First-principles data

HSE06 run on Lu2O2(O2) in C2/m finished: calculated direct band gap = 5.96 eV
HSE06 run on Zn4Se3S in R3m finished: calculated direct band gap = 2.52 eV
HSE06 run on Rb5YO4 in Pmmn finished: calculated direct band gap = 3.11 eV
r²SCAN run on Ca1 S4 Sc2 in Pnma, no. 62 finished: calculated direct band gap = 1.65 eV